DFT results

CaNiGa6 [P4/mmm] was studied in MACE-MPA-0 (machine-learned potential) (remark: without LO-TO splitting), where its ω_max(Γ) equals 244 cm⁻¹.
Within HSEsol, CoSc2O [R-3m] (-3% uniaxial strain along [0001]) is found to have a volume per atom of 13 Å³/atom.
Within PBEsol, Rb2CuCrCl6 [P-3m1] (up-up-down spin configuration) is found to have a maximum site-projected spin moment of 2.608 Bohr magnetons and a relative energy (ferromagnetic start = 0) of -1.546 meV per Cr atom.
WMo2SnSe8 [P3m1] was studied in HSE06+D3(BJ), where its theoretical band-gap energy equals 0.0 eV.
MoNi3Si5 [P3m1] was studied in r2SCAN, where its D(E) averaged from about 0.2 eV below to about 0.2 eV above E_F equals 0.346 states/eV per atom.
Within r2SCAN, YWAs3 [P2_1/m] (biaxially strained by -1.5% in the (001) plane) is found to have an a of 7.253 angstrom, a lattice constant b of 4.214 angstrom, a lattice parameter c of 10.12 angstrom, a density of 5.587 g/cm³, a mean NN distance of 2.489 angstrom and a shortest W–X distance (X in the first shell) of 2.357 angstrom.
Ca3Sc2O6 [I4/mmm] was studied in MACE-MPA-0 (machine-learned potential), where its minimum optical phonon frequency ω_min at the Γ point (imaginary modes negative) equals -110.3 cm⁻¹.
Within PBEsol, Sc3RhCo2 [I4/mmm] (under 4.5 GPa pressure) is found to have a volume per atom of 15 Å³/atom.
Within HSE12s, K2H4CoS2O10 [P-1] is found to have an energy at which optical absorption first reaches 10 per micrometre of 6.650 eV, a reflectance R at λ = 589 nm of 3.956 %, an index of refraction n for 589 nm light of 1.497, an extinction coefficient k at 589 nm of 0.000, an index of refraction n for 193 nm light of 1.628 and an extinction coefficient k at 193 nm of 0.005.
Within r2SCAN, ordered Sn0.2Ge0.8 [R-3m] is found to have a volume per atom of 25 Å³/atom.
Within r2SCAN+D3(BJ), SiSe2 [Ibam] (-0.75% uniaxial deformation along [100]) (remark: doubtful: it relaxed to a cell whose proportions differ from the given one's by over 8%) is found to have an electron effective mass of 0.68 m₀.
ScRu2P2 [I4/mmm] was studied in PET-MAD-S 1.6 (machine-learned potential) (remark: without LO-TO splitting), where its ω_max(Γ) equals 464 cm⁻¹.
Pb3Sc2O6 [I4/mmm] was studied in HSE06, where its heat of formation equals -2.1 eV/atom.
Kr [P6_3/mmc] (-1% uniaxial deformation along [1-100]) was studied in TASK, where its electron effective mass equals 0.53 m₀. Experimentally, unstrained Kr (solid, Fm-3m) has an electron mass of 0.5 m_e (from Wannier series of methyl iodide impurity, impurity absorption spectra).
thortveitite-type Sc2Ge2O7 [C2/m] was studied in rigid-ion Morse (force field), where its volume per atom equals 13 Å³/atom.
Within BEEF-vdW, SrCoPdO6 [P312] is found to have a theoretical band-gap energy of 0.0 eV.